Calculated properties

compound & symmetry & system & experimental value & method & remark & electron effective mass [m0] \\
\hline
Na2HI & P4/mmm & - & - & GGA-PBEsol & doubtful & 0.41 \\
CdBeSSe & R3m & - & - & GGA-PBEsol & - & 0.17 \\
Sr2PdH4 & I4/mmm & - & - & SCAN+rVV10 & - & 0.43 \\
CuInHf2O6 & R3 & - & - & TM & - & 0.45 \\
KTlCdSnTe4 & I222 & - & - & r²SCAN & - & 0.32 \\
AgNaAl2Te4 & I-4 & - & - & GGA-PBEsol & - & 0.15 \\
BaFeSeO6 & P312 & - & - & rSCAN & doubtful & 5.49 \\
RbMg3CdP3 & Pmm2 & lattice parameters set to CsMg3CdP3 values & - & GGA-PBEsol & - & 0.38 \\
WMoAs2Br2 & P3m1 & under biaxial strain of +2% in the (0001) plane & - & r2SCAN+D3(BJ) & - & 0.59 \\
C13H12Cl2N2OZn & P-1 & at a pressure of 2 GPa & - & MS0 & - & 4.79 \\
Ca2Si3O8 & C2/m & - & - & TM & - & 0.48 \\
ZnSe (zinc monoselenide) & P42/mnm & under biaxial strain of +1.5% in the (100) plane & unstrained ZnSe (F-43m): electron mass = 0.16 m_e (zone-centre band edge, estimated for 0 K) & GGA-PBEsol & - & 0.10 \\